First-principles data

At the r2SCAN on HSE06 geometries level, a nearest-neighbor Mg_Al–S_N pair in wurtzite AlN (space group P63mc, #186) (charge +1, spin 1/2, about Cs symmetry, nucleus: S with 3 Al at 2.19 to 2.22 Å and 1 Mg at 2.35 Å, part of the defect, 3.16 Å from the atom with the most spin) (remark: the sign means little, as η is near 1) shows a quadrupole coupling eQVzz/h of ³³S of -3.72 MHz.